Compound  System  Method  Remark  Result
the reaction HCOOH* → HCOO* + H* on Mo(110) precovered with 2.3 (Cp) per nm²  1.75 nm² cell  rev-vdW-DF2  this method missed its lab check on clean surfaces' barriers  forward activation barrier from the adsorbed reactant 0.51 eV
the reaction MeCpH* → (MeCp)* + H* on Rh(100)  MeCpH: 1-methylcyclopentadiene  RPBE//rev-vdW-DF2  -  forward activation barrier from the adsorbed reactant 0.24 eV; transition-state energy referenced to the vapour-phase reactant -0.71 eV
NH3(a) → NH2(a) + H(a) on Ru(10-15) precovered with 0.6 p-cymene/nm²  1.69 nm² cell, cymene: p-cymene  rev-vdW-DF2  this method missed its lab check on clean surfaces' barriers; the barrier may be too high, as the path starts above the reactants' lowest state; the search may have missed a lower arrangement of the layer  forward activation barrier from the adsorbed reactant 0.86 eV; reverse activation barrier from the separately adsorbed products 1.61 eV
the reaction Si2H6* → 2 SiH3* on Si-terminated NbSi2(10-12) precovered with 13.7 Si per nm²  1.53 nm² cell  RPBE//rev-vdW-DF2  the layer has a lower arrangement that the search missed; the reactant is unbound in this method, so this means little  forward activation barrier from the adsorbed reactant 1.16 eV
elementary step Hf(NH2)F4* → Hf(NH2)F3* + F* at the Hf/N-terminated (100) surface of HfN  -  r2SCAN+rVV10//rev-vdW-DF2  the same calculation in rev-vdW-DF2 missed its lab check  forward activation barrier from the adsorbed reactant 1.45 eV
Ta(CH3)Cl2* + NH* formation from Ta(CH3)(NH)Cl2* on the (10-11) plane of ε-TaN with a terminating N layer  -  r2SCAN+rVV10//rev-vdW-DF2  the same calculation in rev-vdW-DF2 missed its lab check; the saddle has no imaginary mode on a rigid slab; the barrier may be far too high, as the path may not begin at the reactant's lowest pose  forward activation barrier from the adsorbed reactant 0.78 eV
CNH* dissociation into NH* and C* on Pt(111)  -  rev-vdW-DF2  this method missed its lab check; the saddle has no imaginary mode on a rigid slab; a much lower path may exist  forward activation barrier from the adsorbed reactant 1.92 eV
elementary step CH3CCH2* → CH2CCH2* + H* on the Al/Cu-terminated η2-CuAl(001) surface, with cell axes ordered b < c < a  -  RPBE//rev-vdW-DF2  -  forward activation barrier from the adsorbed reactant 0.84 eV
the reaction CCCC* → CCC* + C* on Al/Ru-terminated RuAl(110)  -  RPBE//rev-vdW-DF2  -  forward activation barrier from the adsorbed reactant 1.23 eV
CH3NHCCH* dissociating to CH3NCCH* + H* on Al/Cu-terminated θ-CuAl2(101)  -  optB88-vdW//rev-vdW-DF2  the same calculation in rev-vdW-DF2 missed its lab check; the surface itself rearranges  forward activation barrier from the adsorbed reactant 1.40 eV; transition-state energy referenced to the vapour-phase reactant -1.28 eV
CH3CH(CH2)NCHCH(ads) → CH3C(CH2)NCHCH(ads) + H(ads) on NiSi(010) (Ni/Si termination, b < a < c)  -  rev-vdW-DF2  this method missed its lab check  forward activation barrier from the adsorbed reactant 0.86 eV
reaction Al(dmap)(CH3)2* → Al(CH3)2* + dmap* on Al-terminated NiAl(100)  dmap: 1-dimethylamino-2-propoxide  rev-vdW-DF2  this method missed its lab check  forward activation barrier from the adsorbed reactant 0.42 eV; transition-state energy referenced to the vapour-phase reactant -1.82 eV